Computed values

Formula, Space group, System, Method, Remark, Result
triclinic AgHg₂I₅, "P1, triclinic", "neutral Iᵢ, 32-site supercell", DFT-r2SCAN, -, total spin magnetic moment of the cell 1 μB; maximum local spin moment 0.186 μB
tetragonal GaAl₂N₃ (100), "I4̄m2, tetragonal", 9.4 Å thick, DFT-HSE06, -, average nearest-neighbor distance 1.855 Å; geometric slab thickness excluding atomic radii 7.841 Å; shortest interatomic distance 1.777 Å
orthorhombic Zr₂TiO₄, "Fmmm, orthorhombic", -, r²SCAN+rVV10, doubtful: it includes the strain energy of another functional's geometry, mixing enthalpy with respect to I4/mmm Ti₃O₄ and I4/mmm Zr₃O₄ 21.86 meV/atom
Mg4Hg6Te3S5Se2, C2, -, DFT-HSE06, -, ΔEf -0.7 eV per atom
α′-Ag₃In (111), -, 9.6 Å thick, DFT-r2SCAN, -, γ_surf 0.7 J m-2
orthorhombic Sc₆IrAg₅, "Immm, orthorhombic", "neutral V_Ag (site 2 of 3), 24-atom supercell, elemental reference states", DFT-PBEsol, -, formation energy E_f 1.2 eV
tetragonal Pd₂AuIn₂ (100), "P4/mbm, tetragonal", 3.7 Å thick, DFT-r2SCAN, -, density of electronic states g(E) within roughly 0.2 eV on either side of the Fermi level 0.656 states/eV per atom
tetragonal Co₈In (001), "I4/mmm, tetragonal", 5.3 Å thick, DFT-r2SCAN, -, vacuum work function 4.3 eV
orthorhombic Sr₃InAlSi₂ (010), "Imm2, orthorhombic", 7.2 Å thick, PET-OMAD-S (machine-learned potential), -, γ_surf 0.7 J m-2
tetragonal TaAu₅ (110), "P4/mmm, tetragonal", 6.2 Å thick, DFT (LDA), -, vacuum work function 4.8 eV
monoclinic Sc₄GeCBi, "P2₁/m, monoclinic", "Au_Bi, substitution level 1/4", r²SCAN+SOC, -, density of electronic states g(E) within roughly 0.4 eV on either side of the Fermi level 0.381 states/eV per atom
monoclinic Pd₇Cu₅, "C2/m, monoclinic", -, DFT-PBEsol, -, density of electronic states g(E) within roughly 0.4 eV on either side of the Fermi level 1.068 states/eV per atom
YNb2Pd9, P4/mmm, "neutral Nb-on-Pd antisite (site 3 of 4), 24-atom cell", AM05, -, density of electronic states g(E) within roughly 0.4 eV on either side of the Fermi level 0.533 states/eV per atom
rhombohedral NiAgAl₃, "R3m, rhombohedral", -, DFT-r2SCAN, -, cell parameter a 2.830 Å; unit-cell edge length c 32.22 Å
monoclinic La₂RhGa (010), "P2₁/m, monoclinic", 5.9 Å thick, DFT-r2SCAN, -, vacuum work function 2.7 eV
monoclinic CaLaIrZn, "C2, monoclinic", -, r²SCAN+SOC, -, density of electronic states g(E) within roughly 0.4 eV on either side of the Fermi level 0.625 states/eV per atom
Sr2HFCl2, P-4m2, "S substituting for Cl, 1 in 16", DFT-HSE06, -, "cell parameter a 4.130 Å; unit-cell edge length c 7.008 Å; ⟨dNN⟩ (dopant site, 9-fold coordination) 3.098 Å; volumetric strain based on volume per atom 0.374 %"
tetragonal K₂SBr₅Cl, "I4mm, tetragonal", -, PBEsol+D3(BJ), -, average volume per atom 27 Å3/atom
orthorhombic Nb₅Ge, "Cmmm, orthorhombic", -, vdW-DF, doubtful: it includes the strain energy of another functional's geometry, ΔEf -0.1 eV per atom
MoPd3, I4/mmm, -, MEAM (force field), without LO-TO splitting, highest optical phonon frequency at Γ 252 1/cm
TiTa3Mo4, P4/mmm, -, r²SCAN+SOC, -, density of electronic states g(E) within roughly 0.4 eV on either side of the Fermi level 0.989 states/eV per atom
SrMg2InSn, I4mm, "(100) surface, 11.7 Å film", BEEF-vdW, "doubtful: the k-mesh, or the interpolation on it, may be too coarse", vacuum work function 3.7 eV
hexagonal PdSn (101̄0), "P6₃/mmc, hexagonal", 14.1 Å thick, DFT-r2SCAN, -, average nearest-neighbor distance 2.700 Å; geometric slab thickness excluding atomic radii 12.49 Å; shortest interatomic distance 2.675 Å
Ti3InN, Cmmm, "B substituting for N, 1 in 6", DFT-PBEsol, -, substitution energy 3.2 eV
orthorhombic Ca₂ZnGa₄Al₃, "C222, orthorhombic", "Sn_Ga (site 2 of 3), substitution level 1/12", BLYP, -, density of electronic states g(E) within roughly 0.4 eV on either side of the Fermi level 0.230 states/eV per atom
cubic Pt₃Bi₂Se₂, "I2₁3, cubic", "Te_Se, substitution level 1/8", DFT-PBEsol, -, density of electronic states g(E) within roughly 0.4 eV on either side of the Fermi level 0.275 states/eV per atom
NiSnBi, -, "film, in (112̄0) orientation,, about 8 Å thick, orientation given in the ordered crystal's axes, with lead in place of the outermost tin", DFT-PBEsol, -, average nearest-neighbor distance 2.572 Å; vertical distance between the top and bottom atoms 6.931 Å; minimum distance d_min from a substitution site to any atom in the rest of the slab 2.692 Å
monoclinic Pd₂NiTe₄, "C2/m, monoclinic", -, DFT-PBEsol, -, density of electronic states g(E) within roughly 0.4 eV on either side of the Fermi level 0.552 states/eV per atom
cubic Rb₂LiAlH₆, "Fm3̄m, cubic", "Ba_Rb, substitution level 1/8", B1WC, -, computed HOMO-LUMO gap 0.000 eV
rhombohedral PtNi₃ (101̄0), "R3̄m, rhombohedral", 4.5 Å thick, DFT (LDA), -, vacuum work function 5.2 eV
tetragonal TiIrCoGe, "I4̄m2, tetragonal", "neutral Ti_Ge, 32-site supercell", PBEsol+SOC, "doubtful: the moment doesn't fit the electron count, so bands are partly filled on this k-mesh", total spin magnetic moment of the cell 0.862 μB; maximum local spin moment 0.221 μB; largest single-atom μ_orb (magnitude) 0.009 μB
rhombohedral FeCo₃Ni₃ (112̄0), "R3m, rhombohedral", 6.1 Å thick, MEAM (force field), -, γ_surf 2.1 J m-2